Calculated properties

Task: estimate the r²SCAN molecular dynamics result for the recoil ejection of Hf from the surface of bare monoclinic HfO2(-111) (kick along the outward normal to the Hf atom, which has 6 Hf-O bonds to the surface and lies 0.91 Å below the highest atom, 1.31 nm² cell at 0 K, one trajectory after a recoil of 17.38 eV, the departing fragment being the kicked atoms with any ligands that hung on them, less any that have broken away).
Answer: maximum force holding the departing fragment back 6.51 eV/Å and Δz at F_max for the departing fragment 1.02 Å